We ran HSE06 hybrid DFT on Na on Al's site in alpha-Al2O3 (R-3c) (charge 0, spin 1, about C1 symmetry, nucleus: Na with 6 O at 2.04 to 2.24 Å, part of the defect, 2.1 Å from the atom with the most spin) (remark: the isotropic part lacks core polarization) and found that its A(²³Na) principal component of smallest magnitude is 0.55 MHz, its intermediate-magnitude principal value of the ²³Na hyperfine tensor is 9.41 MHz and its principal component of the sodium-23 hyperfine interaction with the greatest magnitude is 12.6 MHz.